Computed values

Calculations on a surface N atom (bonded to 3 Al, and to Si of the adsorbate; 0.2 Å above the adsorbate-free surface's top heavy atom) beside intact adsorbed SiH3(NMe2) on bare, unpassivated (10-10) AlN (adsorbate coverage of 1.08 per nm²) with r²SCAN+rVV10 (remark: at best metastable, as a reacted form is lower) yield a N-Al bond length (min) of 1.86 angstrom, a longest N-Al bond distance of 1.98 angstrom and a r(N_surf–Si_ads) of 1.85 angstrom.